C10H6CuN4O4 (space group P21/c)
functional: r2SCAN+rVV10
electron mass in a direction 12° away from the perpendicular to the b–c plane: 49 m0

Ba3GeS5 (space group Pnma)
functional: r2SCAN+rVV10
electron effective mass along b: 0.50 m0
electron effective mass along [001]: 1.2 m0
m_e* along a: 1.9 m0

PbHg2ZnF8 (space group P2/m, #10)
functional: r²SCAN
electron effective mass along a direction 5° from [100]: 0.98 m0
electron effective mass along b: 2.0 m0
effective electron mass at 5° to the ab-plane normal: 2.7 m0

Rb2EuP2O7 (space group C2/c, #15)
functional: r²SCAN
effective electron mass at 20° to the ab-plane normal: 0.46 m0
effective mass of electrons in the plane perpendicular to that direction: 0.50 m0

LiAcMn2H8 (space group R-3, #148)
functional: r²SCAN
electron effective mass in the ab plane: 0.73 m0
electron effective mass along [001]: 2.6 m0

C5H8O7P2S2 (space group C2/c, #15)
functional: r2SCAN+rVV10
electron effective mass at 3° from the c axis: 4.8 m0
electron effective mass along b: 21 m0
electron mass in a direction 3° away from the perpendicular to the b–c plane: 47 m0

CsSrAsCl6 (space group P312, #149)
functional: r2SCAN+rVV10
electron effective mass in the ab plane: 2.3 m0
electron effective mass along [001]: 1.4 m0

FrNa2Be6(BO3)5 (space group C2, #5)
functional: r²SCAN
electron effective mass along b: 0.48 m0
effective electron mass at 5° to the ab-plane normal: 0.56 m0
electron effective mass along a direction 5° from [100]: 0.58 m0